HSE06 predicts that the titanium tin oxide TiSnO4 [No. 141] (on the lattice of HfSnO4) has a ⟨d_NN⟩ of 1.867 Å and an avg. NN distance at the Ti site (8 neighbors) of 2.640 Å.
r2SCAN predicts that Ba4RhAsBrCl [No. 10] (+2% uniaxial strain along [010], other dimensions held) has a ⟨d_NN⟩ of 3.203 Å, a minimum distance from Rh to its nearest neighbors of 3.055 Å and a longest Rh–X distance (X = first-shell neighbor) of 3.155 Å.
r2SCAN predicts that hcp elemental silver [No. 194] (+4.5% shear strain between [0001] and [11-20]) has a ⟨d_NN⟩ of 2.871 Å, a minimum distance from Ag to its nearest neighbors of 2.871 Å and a longest Ag–X distance (X = first-shell neighbor) of 2.977 Å.
r2SCAN predicts that MoAu3Zn2 intermetallic [No. 123] (on the lattice of MoRh3Zn2) has a ⟨d_NN⟩ of 2.603 Å and an avg. NN distance at the Au site (12 neighbors) of 2.703 Å.
r2SCAN predicts that L12 Pt3Ni [No. 221] (+2.25% shear strain between [110] and [001]) has a ⟨d_NN⟩ of 2.702 Å, a minimum distance from Pt to its nearest neighbors of 2.702 Å and a longest Pt–X distance (X = first-shell neighbor) of 2.746 Å.
r2SCAN gives YNi4Sn intermetallic [No. 65] (on the lattice of YNi4Ge) a ⟨d_NN⟩ of 2.446 Å and an avg. NN distance at the Sn site (8 neighbors) of 2.463 Å.
r2SCAN predicts that ordered Cs0.5K0.5CaAs [No. 99] (on the lattice of CsKCa2P2) has a ⟨d_NN⟩ of 3.092 Å and an avg. NN distance at the As site (4 neighbors) of 2.930 Å.
r2SCAN+rVV10 gives SnSbTe3 [No. 11] (on the lattice of GeSbTe3) a ⟨d_NN⟩ of 2.964 Å and an avg. NN distance at the Sn site (6 neighbors) of 3.022 Å.
r2SCAN predicts that SrMgZnSi2 [I-4m2] (on the lattice of SrAgZnSi2) has a ⟨d_NN⟩ of 2.638 Å and an avg. NN distance at the Mg site (4 neighbors) of 2.595 Å.
r2SCAN predicts that CdGa4Sb4Te [No. 160] (on the lattice of CdGa4Sb4Se) has a ⟨d_NN⟩ of 2.633 Å and an avg. NN distance at the Te site (4 neighbors) of 2.738 Å.
r2SCAN gives the scandium hafnium vanadium oxide Sc2HfVO [No. 123] (on the lattice of Sc2HfNbO) a ⟨d_NN⟩ of 2.379 Å and an avg. NN distance at the V site (12 neighbors) of 3.127 Å.
r2SCAN gives the francium cadmium chloride FrCdCl3 [No. 221] (+2.25% shear strain between [110] and [001]) a ⟨d_NN⟩ of 2.855 Å, a minimum distance from Cd to its nearest neighbors of 2.642 Å and a longest Cd–X distance (X = first-shell neighbor) of 2.643 Å.
r2SCAN gives Sr2Al3 intermetallic [No. 43] (on the lattice of Ca2Al3) a ⟨d_NN⟩ of 2.845 Å and an avg. NN distance at the Sr site (15 neighbors) of 3.507 Å.
PBEsol gives the hafnium niobium aluminum carbide Hf2NbAlC4 [No. 47] (on the lattice of Hf2ZrAlC4) a ⟨d_NN⟩ of 2.265 Å and an avg. NN distance at the Nb site (6 neighbors) of 2.266 Å.
r2SCAN+rVV10 gives MnZnS2 [P-4m2] (on the lattice of MnZnSe2) a ⟨d_NN⟩ of 2.418 Å and an avg. NN distance at the S site (4 neighbors) of 2.418 Å.
HSE06 predicts that K2AgIrCl6 [P-3m1] (+1% uniaxial strain along [1-100], other dimensions held) has a ⟨d_NN⟩ of 2.575 Å, a minimum distance from Cl to its nearest neighbors of 2.355 Å and a longest Cl–X distance (X = first-shell neighbor) of 2.355 Å.
r2SCAN predicts that ordered LaCuGe0.5Si0.5 [No. 99] (on the lattice of La2Ru2GeSi) has a ⟨d_NN⟩ of 2.706 Å and an avg. NN distance at the Cu site (4 neighbors) of 2.564 Å.
r2SCAN predicts that the calcium tantalum oxide Ca3Ta2O8 [No. 12] (remark: doubtful: two programs disagree under PBEsol) has a ⟨d_NN⟩ of 1.945 Å, a lattice parameter along the a axis of 10.44 Å, a unit cell dimension b of 5.918 Å, a cell length c of 6.686 Å, an angle between the a and c axes of the conventional cell of 113.2 ° and an avg. NN distance at the Ta site (4 neighbors) of 1.852 Å.
r2SCAN predicts that the lanthanum lutetium vanadium oxide LaLuV2O8 [No. 119] (+1% biaxial strain in the (001) plane, other dimensions held) has a ⟨d_NN⟩ of 1.827 Å, a minimum distance from La to its nearest neighbors of 2.426 Å and a longest La–X distance (X = first-shell neighbor) of 2.539 Å.
PBEsol predicts that TaZrMn4 intermetallic [No. 216] (on the lattice of HfZrMn4) has a ⟨d_NN⟩ of 2.578 Å and an avg. NN distance at the Ta site (16 neighbors) of 2.894 Å.
r2SCAN predicts that the hafnium vanadium gallium carbide HfV3Ga2C2 [No. 156] (on the lattice of HfV3Al2C2) has a ⟨d_NN⟩ of 2.232 Å and an avg. NN distance at the Ga site (12 neighbors) of 2.891 Å.
HSE06 predicts that RbTaAs2 [I-42d] (on the lattice of KTaAs2) has a ⟨d_NN⟩ of 2.678 Å and an avg. NN distance at the Rb site (4 neighbors) of 3.439 Å.
r2SCAN predicts that NaBaSeF [P4/nmm] (on the lattice of NaBaTeF) has a ⟨d_NN⟩ of 2.861 Å and an avg. NN distance at the Se site (4 neighbors) of 2.991 Å.
r2SCAN+rVV10 predicts that SnMo2S5Se [No. 8] (-3% biaxial strain in the (001) plane, other dimensions held) has a ⟨d_NN⟩ of 2.444 Å, a minimum distance from Mo to its nearest neighbors of 2.364 Å and a longest Mo–X distance (X = first-shell neighbor) of 2.771 Å.
r2SCAN predicts that Sb3AlN3P [No. 156] (on the lattice of In3AlN3P) has a ⟨d_NN⟩ of 2.176 Å and an average first-shell bond length around the Sb site of 2.311 Å.
r2SCAN predicts that ZnGaAsS [No. 160] (+2.25% biaxial strain in the (0001) plane, other dimensions held) has a ⟨d_NN⟩ of 2.404 Å, a minimum distance from As to its nearest neighbors of 2.445 Å and a longest As–X distance (X = first-shell neighbor) of 2.447 Å.
HSE06 predicts that CoGa2Se4 [I-42m] (+1.5% biaxial strain in the (001) plane, other dimensions held) has a ⟨d_NN⟩ of 2.448 Å, a minimum distance from Se to its nearest neighbors of 2.446 Å and a longest Se–X distance (X = first-shell neighbor) of 2.461 Å.
r2SCAN gives the potassium niobium oxide K3NbO4 [No. 44] (on the lattice of Tl3NbO4) a ⟨d_NN⟩ of 2.090 Å and an average first-shell bond length around the K site of 2.651 Å.
HSE06 gives Tl3TeBr [No. 12] (+3% biaxial strain in the (100) plane, other dimensions held) a ⟨d_NN⟩ of 3.219 Å, a minimum distance from Tl to its nearest neighbors of 3.152 Å and a longest Tl–X distance (X = first-shell neighbor) of 4.180 Å.
r2SCAN predicts that the copper nickel oxide CuNiO2 [No. 12] (+1% biaxial strain in the (001) plane, other dimensions held) (remark: doubtful) has a ⟨d_NN⟩ of 1.995 Å, a minimum distance from Cu to its nearest neighbors of 1.975 Å and a longest Cu–X distance (X = first-shell neighbor) of 1.975 Å.
r2SCAN predicts that CaLa3 intermetallic [No. 187] (on the lattice of CaY3) has a ⟨d_NN⟩ of 3.622 Å and an avg. NN distance at the La site (12 neighbors) of 3.672 Å.
rVV10 gives MoTiSe2Te2 [No. 10] (on the lattice of HfTiSe2Te2) a ⟨d_NN⟩ of 2.693 Å and an avg. NN distance at the Mo site (6 neighbors) of 2.702 Å.